Pt8Cu (I4/mmm) was studied in DFT-r2SCAN, where its volume equals 15 Å3/atom.
Within DFT-r2SCAN, an Y<sub>2</sub>TlPb<sub>3</sub>(001) slab (Amm2) is found to have a surface energy σ of 0.6 J/m2.
Within DFT-r2SCAN, a DyPdCd<sub>2</sub>(131) slab (Cmcm) is found to have a surface energy σ of 1.1 J/m2.
Ba<sub>2</sub>FeO<sub>4</sub> (P2<sub>1</sub>/c) was studied in DFT-r2SCAN, where its modulus of rigidity equals 30 GPa and its Young's modulus equals 79 GPa.